Simulation summary

## Mo3NbSe7Te [P3m1, #156]
HSE06+D3(BJ) results
DOS within ~0.4 eV of EF: 0.190 states/eV per atom

## TaVSi2As2 [P4mm]
PET-OMAD-S (machine-learned potential) results
volume per atom: 15.0 Å3/atom

## FeCoB2 [Pmc21]
GGA-PBEsol results
remark: doubtful: the average over energy may be far from the value at the Fermi level itself, and can even change the other way
DOS within ~0.2 eV of EF: 0.576 states/eV per atom

## Cd4Zn2S3Te3 [Cm]
GW (G0W0 from r2SCAN) results
theoretical smallest valence-to-conduction band gap at the same k-point: 1.152 eV

## Al5Cu6Ta [Cmmm, #65]
r2SCAN+SOC results
DOS within ~0.4 eV of EF: 0.362 states/eV per atom

## MnTlAgTe2 [F222, #22], at 2 GPa
HSE results
max. atomic spin moment ms: 4.406 Bohr magnetons

## Ti2CoAl5 [P4/mmm], at 1.5 GPa
TASK results
remark: doubtful: the run may have ended in a false, metastable or unconverged electronic or spin state
net magnetization: 0.19 Bohr magnetons per atom

## YCaB2S6 [R-3, #148]
LDA results
DOS within ~0.2 eV of EF: 0.693 states/eV per atom

## NbFeBiSrO6 [R3, #146], -0.75% biaxial strain in the (0001) plane
r²SCAN results
net magnetization: 0.40 Bohr magnetons per atom

## IrMg3O6 [R-3, #148], +2% biaxial strain in the (0001) plane
r²SCAN results
real refractive index (589 nm): 1.579
real refractive index (193 nm): 2.067

## PdAg2Ba [Cmcm, #63]
vdW-DF-cx results
DOS within ~0.2 eV of EF: 0.364 states/eV per atom

## RhHf3 [Pm-3n, #223]
GGA-PBEsol results
remark: doubtful: the cell is unstable against strain in DFT
single-crystal elastic constant C11: 202.8 GPa
single-crystal elastic constant C12: 123.4 GPa
single-crystal elastic constant C44: -36.96 GPa

## Cd2Au3PdCa2 [P3m1, #156], on the lattice of Ca2PdAu3In2
GGA-PBEsol results
DOS within ~0.2 eV of EF: 0.377 states/eV per atom
arithmetic mean of the Voigt and Reuss shear moduli: 23.72 GPa
VRH-averaged elastic modulus E: 64.53 GPa
single-crystal elastic constant C11: 115.7 GPa
single-crystal elastic constant C12: 77.94 GPa
single-crystal elastic constant C13: 51.49 GPa

## C16H20Te2 [P-1, #2]
v2-sregTM results
theoretical Eg: 2.14 eV

## In6CuNi2Pd [Pm, #6]
r²SCAN results
⟨d⟩ from the Cu site to its 11 NNs: 2.816 Å

## α-Zn3P2 [P42/nmc]
HSE results
theoretical smallest valence-to-conduction band gap at the same k-point: 1.156 eV
expt.: band gap = 1.5 eV (tetragonal, direct)

## Cr3Pt4Cu [P4/mmm]
MVS results
remark: not the ground state; doubtful
max. atomic spin moment ms: 3.056 Bohr magnetons

## Pb2H7NS [Cc, #9]
rVV10 results
theoretical Eg: 1.43 eV

## Sr4Sn3O10 [I4/mmm], +2.4% biaxial strain in the (100) plane, other dimensions held
GGA-PBEsol results
average electron effective mass: 0.27 m0

## Ba2Au6MgTl5 [Pm]
HSE results
theoretical Eg: 0.00 eV

## MnMg6As2 [P-62m, #189], +1.5% uniaxial strain along [0001]
PBEsol+DMFT results
largest long-lived d-shell local moment in the paramagnetic state: 3.133 Bohr magnetons
maximum equal-time d-shell moment: 3.258 Bohr magnetons

## Ir6ZrHfB [F-43m, #216], +3% biaxial strain in the (001) plane
SevenNet-0 (machine-learned potential) results
E_strained − E_unstrained: 24.77 meV/atom
mean in-plane stress σ∥ (positive = tensile): 8.291 GPa

## Pb2RuCaO6 [R-3, #148], R-3 order with 50% unlike pairs
HISS results
remark: doubtful
theoretical Eg: 0.24 eV

## W2N3 [P63/mmc], at 1.5 GPa
HSE03 results
DOS within ~0.2 eV of EF: 0.297 states/eV per atom